Task: estimate the optB86b-vdW on r2SCAN geometries result for Ni<sub>Ta</sub> in CTa [Fm-3m] (element-rich limits at μ<sub>i</sub> = μ<sub>i</sub>(pure element) or where a vacancy formation energy reaches zero, other compounds neglected) (remark: not checked against measurements).
Answer: Ni impurity formation energy in the Ta-rich limit, referenced to bulk Ni 2.86 eV and Ni impurity formation energy in the C-rich limit, referenced to bulk Ni 2.27 eV

Q: What does r2SCAN+rVV10 give for one He atom in reduced-density amorphous SiO<sub>2</sub> (at the minimum-energy site of one simulation cell, centre 3.04 Å from the closest atom of the guest-free glass, closest contact He···O = 3.04 Å) (remark: not checked against measurements; the glass is a bond-switching model)?
A: The dissolution energy (referenced to the free gas, negative if favorable) is -0.03 eV and the ZPE correction to E<sub>sol</sub> is 0.01 eV.

Q: What does PBEsol on r2SCAN geometries give for Ag on Ti's site in TiB2 [P6/mmm] (rich limits set by the pure elements or spontaneous vacancies, ignoring other compounds) (remark: not checked against measurements; may not be converged with the cell's size)?
A: The Ag impurity formation energy in the Ti-rich limit, referenced to bulk Ag is 6.82 eV and the Ag impurity formation energy in the B-rich limit, referenced to bulk Ag is 3.43 eV.

Task: estimate the rev-vdW-DF2 on r2SCAN+rVV10 geometries result for one HF molecule in amorphous silicon oxycarbide with 9% C and no H (modelled as Si42C10O64) (at one cell's lowest site, centred 2.51 Å from the nearest atom of the undisturbed glass, closest contact H to O 1.59 Å) (remark: not checked against measurements; the glass is a bond-switching model; for the intact gas, which may also react with the glass).
Answer: dissolution energy (referenced to the free gas, negative if favorable) -0.53 eV

Q: What does RPBE on r2SCAN geometries give for interstitial Al in amorphous Ta<sub>40</sub>W<sub>35</sub>Si<sub>25</sub> (initial guess: largest voids, structure relaxed, mean across sites) (remark: not checked against measurements; a learned potential made the glass; the glass settled further at some sites)?
A: The solution energy with respect to elemental bulk Al is 0.62 eV.

Task: estimate the PBEsol on rescaled r2SCAN geometries result for C<sub>i</sub> in AlNi [Pm-3m] (ground-state site, C source: CH<sub>4</sub>, by-product: H<sub>2</sub>) (remark: not checked against measurements).
Answer: heat of solution without zero-point correction 4.31 eV and heat of solution with the ZPE correction calculated in r2SCAN 3.77 eV

Task: estimate the DD-PBE0 on r2SCAN geometries result for sp²-bonded a-BN with one extra Cu atom (q = +1, midgap Fermi level, mean over the most stable site in each supercell) (remark: not checked against measurements; the glass is a bond-switching model; the guest binds to a flaw of the glass in some cells; the glass settled further in some cells).
Answer: solution energy with a gas-phase Cu atom as reference -2.72 eV

Task: estimate the PBE0-D3(BJ) on r2SCAN+rVV10 geometries result for one Kr atom in amorphous Si3N4 (at one cell's lowest site, centred 2.53 Å from the nearest atom of the undisturbed glass, closest contact Kr to N 2.70 Å) (remark: not checked against measurements; a learned potential made the glass).
Answer: dissolution energy (referenced to the free gas, negative if favorable) 1.61 eV

Q: What does r2SCAN give for Au<sub>i</sub> in NTi<sub>2</sub> [P4<sub>2</sub>/mnm] (remark: not checked against measurements)?
A: The Au defect formation energy (reference: elemental bulk Au) is 4.87 eV.

Q: What does r2SCAN give for interstitial Ru in amorphous GeSe<sub>2</sub> (q = +2, midgap Fermi level, mean over the most stable site in each supercell) (remark: not checked against measurements; a learned potential made the glass; the guest binds to a flaw of the glass in some cells)?
A: The solution energy with respect to elemental bulk Ru is 0.86 eV and the solution energy with a gas-phase Ru atom as reference is -5.41 eV.

Task: estimate the optB86b-vdW on r2SCAN geometries result for Zn<sub>Zr</sub> in NZr [Fm-3m] (element-rich limits at μ<sub>i</sub> = μ<sub>i</sub>(pure element) or where a vacancy formation energy reaches zero, other compounds neglected) (remark: not checked against measurements).
Answer: Zn impurity formation energy in the Zr-rich limit, referenced to bulk Zn 3.55 eV and Zn impurity formation energy in the N-rich limit, referenced to bulk Zn 0.73 eV

Task: estimate the PBE0-D3(BJ) on r2SCAN+rVV10 geometries result for one triplet O2 molecule in glassy phosphosilicate network of composition Si<sub>32</sub>P<sub>4</sub>O<sub>74</sub> with 0.125 P atoms per Si (lowest-energy site in one cell, centered 2.97 Å from the nearest atom of the pristine glass, shortest O–O contact 2.89 Å) (remark: not checked against measurements; the glass is a bond-switching model; the search can miss sites where the gas takes an electron or reacts).
Answer: dissolution energy (referenced to the free gas, negative if favorable) -0.18 eV

Task: estimate the r2SCAN on r2SCAN+rVV10 geometries result for one Kr atom in OSG network (SiCOH) of composition Si<sub>32</sub>C<sub>16</sub>O<sub>48</sub>H<sub>32</sub> whose bridging units are 25% CH<sub>2</sub> (at the minimum-energy site of one simulation cell, centre 2.96 Å from the closest atom of the guest-free glass, closest contact Kr···H = 3.00 Å) (remark: not checked against measurements; the glass is a bond-switching model).
Answer: dissolution energy (referenced to the free gas, negative if favorable) -0.07 eV

Q: What does r2SCAN+rVV10 on rescaled r2SCAN geometries give for C trapped at a vacancy of Pt in PtAl2 [Fm-3m] (C next to 8 Al, including the vacancy's formation, C taken from CH4 with release of H2, removed Pt referred to the pure element) (remark: not checked against measurements)?
A: The heat of solution without zero-point correction is 5.00 eV and the heat of solution with the ZPE correction calculated in r2SCAN is 4.37 eV.

Q: What does PBE0-D3(BJ) on r2SCAN+rVV10 geometries give for one NH3 molecule in amorphous SiBCN network in which 8% of the atoms are hydrogen (simulation cell Si<sub>28</sub>B<sub>24</sub>N<sub>54</sub>C<sub>8</sub>H<sub>10</sub>) (at the minimum-energy site of one simulation cell, centre 1.88 Å from the closest atom of the guest-free glass, closest contact N···B = 1.57 Å) (remark: not checked against measurements; the glass is a bond-switching model; for the intact gas, which may also react with the glass)?
A: The dissolution energy (referenced to the free gas, negative if favorable) is -1.44 eV.

Task: estimate the optB86b-vdW on r2SCAN geometries result for Mn<sub>Cu</sub> in Al<sub>2</sub>Cu [I4/mcm] (element-rich limits at μ<sub>i</sub> = μ<sub>i</sub>(pure element) or where a vacancy formation energy reaches zero, other compounds neglected) (remark: not checked against measurements).
Answer: Mn impurity formation energy in the Cu-rich limit, referenced to bulk Mn 0.33 eV and Mn impurity formation energy in the Al-rich limit, referenced to bulk Mn -0.15 eV